Calculated properties

At the r2SCAN+rVV10 on rescaled r2SCAN geometries level, an O$_{i}$ center in ZrN (space group No. 225) (under 1 bar of O2, if no compound forms) (remark: not checked against measurements; beyond the dilute limit, so only a formal value) shows a log10 of the equilibrium concentration of dissolved O in atoms per host atom at 100 °C of 6.5, a log10 of the equilibrium concentration of dissolved O in atoms per host atom at 400 °C of 1.3 and a log10 of the equilibrium concentration of dissolved O in atoms per host atom at 800 °C of -1.0.